First-principles data

When VCoGe2 (space group P4/nmm) (-0.5% biaxial strain in the (001) plane) is calculated with HISS, the calculated band-gap energy is 0.00 eV.

When FeSbO4 (space group I41md, No. 109) is calculated with DFT-r2SCAN, the calculated band-gap energy is 1.19 eV.

We ran evGW0@r2SCAN on Co4P6N12S (space group I-43m, No. 217) (remark: not the ground state) and found that its calculated band-gap energy is 4.38 eV.

When InAl4AsSb4 (space group Imm2, No. 44) is calculated with B3LYP, the calculated band-gap energy is 1.90 eV.